DFT results

At the r2SCAN+rVV10 level, a 2D slab of BiSbSeTe2 shows a calculated Eg (direct) of 1.262 eV.

At the DFT (r2SCAN) level, cubic IrAlMo6 (Pm-3) ((1+1) SL) shows a V/N of 15.3 Å³/atom.

At the DFT (r2SCAN) level, a 2D slab of ordered GaSe0.5S0.5 (remark: doubtful: it includes the strain energy of another functional's geometry) shows a formation enthalpy of -0.71 eV/atom.

At the PBE+D3(BJ) level, a 2D slab of ordered In0.5Ga0.5O (bilayer, parallel stacking, O over O) (remark: doubtful) shows an ionization energy of 7.36 eV.

According to rev-vdW-DF2, monoclinic Ta2ZrHfSe8 (P2/m) has a V/N of 23.2 Å³/atom.

At the DFT (PBE) level, orthorhombic WVGe2Si2 (Cmmm) shows a V/N of 14.2 Å³/atom.

According to LAK, cubic Pt2Ni (Fm-3m) has an electronic DOS in a window of about ±0.4 eV centered on the Fermi energy of 0.628 states/eV per atom, a spin polarization P close to the Fermi level of -47.96 % and a maximum local spin moment of 1.198 μB.

At the DFT (PBE) level, monoclinic Zn2CdMgO4 (Pm) ((2+2) SL) shows a harmonic mean of the directional hole effective masses of 0.607 mₑ.